{"formula": "Pb₃HfZrTiO₉", "sg": "Cm, monoclinic", "xc": "DFT-PBE", "formation energy [eV/atom]": -2.46}
{"formula": "TiNbSi₄", "sg": "Amm2, orthorhombic", "case": "(010) facet, 3.5 Å thick film", "xc": "DFT-PBE", "work function [eV]": 4.75}
{"formula": "Si3GeSn2", "sg": "Imm2", "case": "(100) surface, 6.2 Å film, hydrogen-capped", "xc": "DFT-PBEsol", "ionization potential [eV]": 4.60}
{"formula": "MgAg₅Cd₄", "sg": "P4/mmm, tetragonal", "xc": "SevenNet-l3i5 (machine-learned potential)", "remark": "doubtful: it relaxed to a cell whose proportions differ from the given one's by over 8%", "elastic constant C11 [GPa]": 67.50, "elastic constant C12 [GPa]": 72.65, "elastic constant C13 [GPa]": 73.77, "elastic constant C33 [GPa]": 95.12, "elastic constant C44 [GPa]": 24.13}
{"formula": "Ta2BP", "case": "(11-20) film, about 8 Å thick (on the ordered crystal's own axes), with Ga for the outermost B", "xc": "DFT-PBEsol", "density of states within about 0.2 eV of the Fermi level [states/eV per atom]": 0.631}
{"formula": "Sr₂Cu₆P₅", "sg": "Fmmm, orthorhombic", "case": "chlorine at the phosphorus position (Cl_P) (site 3 of 3), sublattice concentration 1/10", "xc": "PBE+D3", "density of states within about 0.4 eV of the Fermi level [states/eV per atom]": 0.285}
{"formula": "AgCd₂AlTe₄", "sg": "Pmm2, orthorhombic", "xc": "DFT-r2SCAN", "density of states within about 0.4 eV of the Fermi level [states/eV per atom]": 0.021}
{"formula": "SnSiO₄", "sg": "P4̄2₁m, tetragonal", "case": "neutral silicon vacancy (V_Si), pure-element reservoirs, 24-atom supercell", "xc": "PBE+D3(BJ)", "remark": "doubtful: it includes the strain energy of another functional's geometry", "formation energy [eV]": 13.01}
{"formula": "Si₆C₅Ge", "sg": "Pmm2, orthorhombic", "case": "gallium at the silicon position (Ga_Si) (site 1 of 4), sublattice concentration 1/24", "xc": "DFT-PBEsol", "substitution energy [eV]": 0.68}
{"formula": "W₂S₃Se", "sg": "P3m1, trigonal", "case": "neutral selenium vacancy (V_Se), calculated in a cell of 24 atoms", "xc": "r2SCAN+rVV10", "calculated widest gap near the Fermi level [eV]": 0.545, "calculated gap between filled and empty levels [eV]": 0.545}
{"formula": "PbSnTe₂", "case": "film, in (110) orientation,, roughly 10 Å in thickness, a {100} face of the cubic parent, outermost tin substituted with cadmium", "xc": "DFT-PBEsol", "remark": "doubtful", "work function [eV]": 4.71}
{"formula": "β-trigermanium tetranitride", "sg": "P6₃/m, hexagonal", "case": "aluminum at the germanium position (Al_Ge), sublattice concentration 1/12", "xc": "DFT-PBE", "lattice constant a [Å]": 8.139, "lattice constant c [Å]": 3.102, "mean distance from the doped site to its 4 nearest neighbours [Å]": 1.862, "change in volume per atom [%]": 0.319}
{"formula": "CsKSe", "sg": "F4̄3m, cubic", "case": "(110) facet, 8.5 Å thick film", "xc": "AM05", "remark": "doubtful: it includes the strain energy of another functional's geometry", "surface energy [J/m2]": 0.16}
{"formula": "LiSbTi2O6", "sg": "R3", "xc": "DFT-PBE", "remark": "doubtful: the cell is unstable against strain in DFT", "elastic constant C11 [GPa]": 165.6, "elastic constant C12 [GPa]": 61.78, "elastic constant C13 [GPa]": 14.98, "elastic constant C33 [GPa]": 136.9, "elastic constant C44 [GPa]": -14.94}
{"formula": "GeSiC₂", "sg": "P4̄m2, tetragonal", "xc": "DFT-PBE", "lattice constant a [Å]": 3.185, "lattice constant c [Å]": 4.498}
{"formula": "orthorhombic argentic fluoride", "case": "2D sheet, 2L", "xc": "PBEsol+D3(BJ)", "density of states within about 0.2 eV of the Fermi level [states/eV per atom]": 0.513}
{"formula": "Zn₂SSe", "sg": "Pmc2₁, orthorhombic", "case": "(010) facet, 13.4 Å thick film", "xc": "PBE0@PBE", "remark": "doubtful: differences from other cells or methods may come from unequal k-meshes, smearings or other settings", "calculated smallest direct gap [eV]": 3.535}
{"formula": "In₂Al₃P₅", "sg": "Imm2, orthorhombic", "case": "(100) facet, 8.0 Å thick film", "xc": "DFT-r2SCAN", "ionization potential [eV]": 5.84}
{"formula": "LaRhSi₃", "sg": "I4mm, tetragonal", "case": "(100) facet, 8.5 Å thick film", "xc": "DFT-PBEsol", "work function [eV]": 4.03}
{"formula": "In₄GaAlP₆", "sg": "P1, triclinic", "xc": "DFT-PBEsol", "lattice constant a [Å]": 4.051, "lattice constant b [Å]": 8.102, "lattice constant c [Å]": 9.077}
{"formula": "Nb₂CN", "sg": "R3̄m, rhombohedral", "case": "(101̄0) facet, 5.4 Å thick film", "xc": "DFT-PBE", "work function [eV]": 4.25}
{"formula": "Hf₂ZrNbO₈", "sg": "Amm2, orthorhombic", "case": "neutral native niobium interstitial (Nbᵢ), calculated in a cell of 24 atoms", "xc": "PW91", "remark": "doubtful", "density of states within about 0.4 eV of the Fermi level [states/eV per atom]": 0.374}
{"formula": "Mo₂SSe₃", "sg": "P2/m, monoclinic", "case": "2D sheet, 2L", "xc": "LAK", "ionization potential [eV]": 5.59}
{"formula": "α-germanium(II) telluride", "sg": "R3m, rhombohedral", "case": "(112̄0) facet, 6.2 Å thick film", "xc": "HSE06@PBE", "calculated smallest direct gap [eV]": 1.045}
{"formula": "MgZnSe₂", "sg": "P3m1, trigonal", "case": "(112̄0) facet, 8.2 Å thick film", "xc": "DFT (LDA)", "electron affinity [eV]": 3.94}
{"formula": "HfTiSi2", "sg": "Pmc21", "case": "Ta substituting for Ti, 25% Ta", "xc": "DFT-PBE", "remark": "doubtful: the average over energy may be far from the value at the Fermi level itself, and can even change the other way", "density of states within about 0.4 eV of the Fermi level [states/eV per atom]": 0.373}
{"formula": "Sn₃Se₅S", "sg": "R3, rhombohedral", "xc": "revPBE+D3(BJ)", "remark": "doubtful: it includes the strain energy of another functional's geometry", "formation energy [eV/atom]": -0.43}
{"formula": "Al₂PAs", "sg": "Cm, monoclinic", "case": "neutral phosphorus on the arsenic site (P_As), -3.6% biaxial strain in the (112̄0) plane (cubic {110}), 36-atom supercell", "xc": "SCAN", "calculated widest gap near the Fermi level [eV]": 1.118, "calculated gap between filled and empty levels [eV]": 1.118}
{"formula": "tungsten(VI) sulfide", "sg": "P4/ncc, tetragonal", "case": "2D sheet, 3L", "xc": "PET-OMat-S+D3(BJ) (machine-learned potential)", "cleavage energy [J/m2]": 0.39}
{"formula": "CdCl2", "sg": "P-4m2", "xc": "r2SCAN+rVV10", "hole mass (harmonic mean over directions) [m_e]": 0.985}
{"formula": "Zr₃NbN₄", "sg": "I4/mmm, tetragonal", "xc": "DFT-PBE", "lattice constant a [Å]": 4.542, "lattice constant c [Å]": 18.29}
{"formula": "Al4InGaTe3Se3", "case": "sheet", "xc": "HSE06@PBE", "electron affinity [eV]": 3.42}